Simulation summary

## AlCu2Hf2InPt2 (space group P-4m2)
r2SCAN results
field gradient Vzz (Pt): 6.27 ×10²¹ V/m²
field gradient's asymmetry (Pt): 0.63

## Mg2Pt4Cu2B (space group I4/mmm)
r2SCAN results
field gradient Vzz (Pt): 15.7 ×10²¹ V/m²
field gradient's asymmetry (Pt): 0.50